First-principles data

crystal & symmetry & system & functional & remark & result \\
\hline
reactant complex of the gas-phase reaction Si(CH3)2(N(CH3)2)2 + HOSiH2OSiH2OH → Si(CH3)2(N(CH3)2)(OSiH2OSiH2OH) + HN(CH3)2 & - & singlet; second reactant: a molecular model of a pair of neighbouring silanols; surface modeled: silica & ωB97M-V//ωB97X-D3(BJ) & not checked against measurements & enthalpy minus the summed enthalpies of the isolated reactants, all at 298 K -61.1 kJ mol⁻¹ \\
the gas-phase dissociative ionization e⁻ + Ir(hfac)(C2H4) → Ir(C2H4)⁺ + hfac + 2 e⁻ & - & hfac: hexafluoroacetylacetonato & PBE0-D3(BJ)//ωB97X-D3(BJ) & not checked against measurements & thermochemical onset at 0 K 11.46 eV \\
the 180° domain wall on (10-10) in wurtzite Ga0.750Sc0.250N & - & the zigzag inversion boundary IDB*, one random arrangement of 216 sites & r²SCAN on r²SCAN+rVV10 geometries & not checked against measurements & domain wall energy 215 mJ/m² \\
carbon (C) & #227 & tellurium on a lattice site, charge +2, no free-carrier scattering, 1e20 defects/cm³ & HSE06 (partly with r²SCAN force constants) + T-matrix and Boltzmann transport & the same calculation in r2SCAN missed its lab check on dopants that give free carriers; from a small supercell, whose images affect the defect strongly & average phonon-defect scattering rate at 4 THz 9.0 ns⁻¹; average phonon-defect scattering rate at 6 THz 480 ns⁻¹; average phonon-defect scattering rate at 8 THz 310 ns⁻¹; average phonon-defect scattering rate at 12 THz 76 ns⁻¹; average phonon-defect scattering rate at 16 THz 110 ns⁻¹; average phonon-defect scattering rate at 24 THz 110 ns⁻¹ \\
lone Co atom on a substrate-free h-BN monolayer having a single vacancy at an N site & - & where it lands from below & r²SCAN+rVV10 & this method missed its lab check & height above the mid-plane of the sheet -1.27 Å \\
melt-quenched amorphous InGaZnO4 (quench rate 270 K/ps) & - & O atom (bonded to 2 Ga and 2 Zn at 1.94 to 2.08 Å), defect-free, quenched sample 7 & r²SCAN with semicore states & such values missed their lab check; a learned potential made the glass & ¹⁷O quadrupole coupling C_Q (eQV_zz/h) 2.79 MHz \\
gas-phase reaction ZrCl(OMe)3 → Zr(OMe)3 + Cl & - & - & ωB97M-V//PBE0-D3(BJ) & not checked against measurements & reaction enthalpy for bond cleavage at 298 K 504.9 kJ mol⁻¹; ΔG_rxn at 298 K and 1 bar 460 kJ mol⁻¹; ΔG_rxn at 500 K and 1 bar 428 kJ mol⁻¹; ΔG_rxn at 700 K and 1 bar 396 kJ mol⁻¹ \\
wurtzite Al0.67Sc0.33N with Be on 2.08% of the cation sites and O on 2.08% of the anion sites & - & stress-free, one quasi-random Al31Sc16BeN47O cell & PBEsol & the same calculation in r2SCAN+rVV10 missed its lab check & electromechanical coupling factor kt² 25.2 % \\
nonpolar layered hexagonal Al0.67Sc0.33N in which the layers are held flat, zinc substitutes for 12.5% of the cations and 4.17% of the nitrogen sites are left empty to compensate & - & stress-free, one quasi-random Al26Sc16Zn6N46 cell & PBEsol & the same calculation in HSE06 missed its lab check & theoretical VBM–CBM gap (counting any defect levels) 0.58 eV \\
Ru(CH3)(CO)2* fragmentation step giving Ru(CH3)(CO)* + CO* on an Ru(0001) slab & - & - & RPBE//rev-vdW-DF2 & - & forward activation barrier from the adsorbed reactant 0.12 eV \\
isolated Ti⁰–Zn⁰ atom pair & - & lowest electronic state found, relative to the separate atoms & scalar-relativistic CCSD(T) & not checked against measurements & interaction energy ΔE_int at 1.1 Å 56.75 eV; interaction energy ΔE_int at 1.2 Å 37.54 eV; interaction energy ΔE_int at 1.3 Å 25.44 eV; interaction energy ΔE_int at 1.4 Å 17.47 eV; interaction energy ΔE_int at 1.5 Å 12.17 eV; interaction energy ΔE_int at 1.6 Å 8.575 eV \\
isolated Rb⁰–Cd⁰ atom pair & - & lowest electronic state found, spin-unrestricted & scalar-relativistic r²SCAN & - & net number of unpaired electrons at 3.5 Å 1 \\
dissociative electron attachment to gas-phase Ni(CO)2(OH2) producing Ni(CO)2⁻ and H2O & - & - & PBE0-D3(BJ)//ωB97X-D3(BJ) & not checked against measurements; the double hybrid and the other functionals disagree & thermochemical onset at 0 K -0.17 eV \\
amorphous Si3N4 surface with 4.3 F/nm² and 4.3 NH/nm² & - & etch step (*N)3SiF + CHF3(g) → (*N)2SiF2 + *N(CHF2) (CHF3 breaking the Si-N back bond), at the Si that starts bonded to F at 1.58, N at 1.73, N at 1.77 and N at 1.80 Å, whose 1.73 Å bond breaks, 1.16 nm² cell & HSE06-D3(BJ)//r²SCAN+rVV10 & not checked against measurements; one patch of a glass that a learned potential made; one site of one small amorphous model; the surface is metastable, as it has a lower form & energy change on adsorption of the intact reactant (negative if bound) -0.28 eV; net energy change from non-interacting reactants to product at the preferred site among those tested -0.81 eV \\
the reaction HI* → H* + I* on Si-terminated Mo3Si(110) & - & - & optB88-vdW//rev-vdW-DF2 & not checked against measurements & energy of reaction with all species adsorbed separately -0.95 eV \\
gas-phase reaction Ge(Me-amd)2 → Ge(Me-amd) + Me-amd & - & Me-amd: N,N'-dimethylacetamidinato & ωB97M(2)//PBE0-D3(BJ) & not checked against measurements & reaction enthalpy for bond cleavage at 298 K 305.8 kJ mol⁻¹ \\
O vacancy with added NH near the a-HfO2/a-In2O3 interface & - & 1.0 Å into the amorphous HfO2 from interface 1 & HSE06 & one site in one model; a lower structure may be missing; the passivant doesn't stay bonded at the defect; its depth differs with its charge; not checked against measurements & ΔE of passivation exchanging atoms with molecular N2 and H2 (negative means exothermic), EF = midgap of amorphous In2O3 0.22 eV; passivation energy by reaction with NH3 and release of H2, negative if exothermic, Fermi level at midgap of amorphous In2O3 1.34 eV \\
Ni interstitial in a-SiO2 & - & Fermi level at mid-gap & HSE06 on r²SCAN geometries & not checked against measurements; a learned potential made the glass & equilibrium charge state 1 e \\
H interstitial in 3:1:2 (In:Sn:Zn) amorphous In-Sn-Zn oxide & - & 145-atom sample no. 4 & HSE06 (relaxed in HSE06) & a learned potential made the glass; not checked against measurements; the RPA puts such levels lower in energy & charge transition level ε(+1/-1) below the CBM using the lowest-energy site of each charge state (-1 state restricted to the hydride) -1.11 eV; E_CBM − ε(+1/-1), each charge state in its own ground-state site -0.53 eV \\
Ru_Ta in a-TaC & - & mean over sites & RPBE on r²SCAN geometries & not checked against measurements; a learned potential made the glass & E_sub with μ_Ru and μ_Ta set to the bulk elements 1.57 eV \\
gallium(III) nitride (GaN) & - & germanium substitutional on gallium complexed with interstitial hydrogen, charge 0, atom: N with 4 Ga at 1.93 to 1.96 Å, 2.4 Å from the defect & r²SCAN ΔSCF & such values missed their lab check & N 1s XPS chemical shift relative to the defect-free host -0.23 eV; initial-state contribution to the N 1s core-level shift relative to the perfect crystal -0.21 eV; final-state term of the N 1s CLS (referenced to the defect-free bulk) -0.02 eV \\
atomic Cl adsorbed on Si-terminated CoSi2(111) precovered with 8.1 Cl per nm² & - & 1.12 nm² cell & rev-vdW-DF2 & the surface itself rearranges & adsorbate net charge from Bader charge analysis -0.62 e; change in work function due to adsorption -0.08 eV; harmonic ν_max of the adsorbate 327 1/cm \\
amorphous SiO2 surface with an OH density of 4.1 nm⁻² & - & reaction O-H* + Hf(NEtMe)4 → O-Hf(NEtMe)3* + HNEtMe (Hf(NEtMe)4 = tetrakis(ethylmethylamido)hafnium) at a full inhibitor layer of (dimethylamino)trimethylsilane (bound by SiMe3(NMe2) + H* → SiC3H9* + C2H7N; 2.8 per nm²), 1.45 nm² cell, gas at 10 Pa & transition-state theory on r²SCAN+rVV10 & not checked against measurements; an unconfirmed saddle; one patch of a glass that a learned potential made; the separated products may be too high; the slab has a lower form; with estimated vibrations & log10 of the site-normalised net rate (s⁻¹) at 150 °C, parallel reactions not considered -21.9; log10 of the site-normalised net rate (s⁻¹) at 250 °C, parallel reactions not considered -19.3; log10 of the site-normalised net rate (s⁻¹) at 350 °C, parallel reactions not considered -17.4 \\
amorphous Ga-Zn oxide (Ga:Zn = 5:1) & - & Ga atom (bonded to 4 O at 1.81 to 1.89 Å), defect-free, quenched sample 2 & r2SCAN & such values missed their lab check; a learned potential made the glass & gallium-71 quadrupolar coupling C_Q 30.4 MHz; electric-field-gradient (EFG) asymmetry η 0.34 \\
gas-phase dissociative electron attachment e⁻ + TiCl(OMe)2 → Ti(OMe)2 + Cl⁻ & - & - & PBE0-D3(BJ)//ωB97X-D3(BJ) & not checked against measurements & thermochemical onset at 0 K 1.35 eV \\
zinc(II) oxide (ZnO) & - & nitrogen substitutional on oxygen complexed with interstitial hydrogen, in its lowest form at each charge & HSEsol & not checked against measurements & V_rel (q = +1, EF = VBM) 8.0 Å^3; V_rel (q = +1, EF = CBM) 10.4 Å^3; rate of change of the formation energy with equibiaxial tensile strain in (001), charge +1, Fermi level at the top of the valence band -93 meV/%; lowest slope of formation energy vs. tensile strain among defect orientations, uniaxial stress along [100], charge +1, Fermi level at the valence band maximum -42 meV/%; max. dE_f/dε over orientations (uniaxial stress ∥ [100], tensile ε > 0, q = +1, EF = E_VBM) -17 meV/% \\
polar orthorhombic (Pca21) HfO2 with Sr on 6.25% of the cation sites and compensating vacancies on 3.12% of the O sites & - & stress-free, one quasi-random Hf30Sr2O62 cell & r2SCAN & not checked against measurements & bulk modulus (Voigt–Reuss–Hill average) 197 GPa; shear modulus G (VRH) 101 GPa \\
solid In(py)Br3 & - & molecular crystal, space group Pbca, 8 formula units per primitive cell & r²SCAN-D4//rev-vdW-DF2 & the same calculation in rev-vdW-DF2 missed its lab check on differences between like compounds; the crystal's structure is less sure, from a coarse mesh & sublimation energy excluding zero-point and thermal contributions 110.4 kJ mol⁻¹; enthalpy of sublimation at 298 K 105.0 kJ mol⁻¹; DFT-D4 dispersion term in the electronic sublimation energy 49.0 kJ mol⁻¹ \\
[WO(C6H6O7)(OH)2] = [WO2(C6H6O7)(OH)]⁻ + H⁺ in aqueous solution & - & ligand, in any protonation state: citrate & r²SCAN-D4/SMD//B3LYP-D4 with 12 explicit outer waters & the same calculation in ωB97M-V/SMD missed its lab check; the method's mean absolute error on like measurements is 2.6 log units & pK_a at 25 °C -1.0 \\
zinc-blende Ge0.5Si0.5 & #216 & indium substitutional on germanium & HSE06 & may be too deep; not checked against measurements & (0/-1) charge transition level above the VBM 0.19 eV; (0/-1) charge transition level below the CBM 0.90 eV \\
In-Ga-O in the amorphous phase (In:Ga at. ratio 3:1) & - & In atom (bonded to 5 O; to 6 O without the defect; 2.77 Å from the defect) at an O vacancy (charge +2; the missing O was bonded to 3 In and 1 Ga; nearest metals In at 2.2 Å, Ga at 2.3 Å, In at 2.3 Å, In at 2.8 Å and Ga at 3.1 Å) & r2SCAN & such values missed their lab check, which had only other elements; a learned potential made the glass & QCC C_Q for In-115 -213 MHz; electric-field-gradient (EFG) asymmetry η 0.56 \\
the reaction CH3NCH* → CH3NC* + H* on Mo(111) & - & - & r²SCAN+rVV10//rev-vdW-DF2 & the same calculation in rev-vdW-DF2 missed its lab check & forward activation barrier from the adsorbed reactant 0.34 eV \\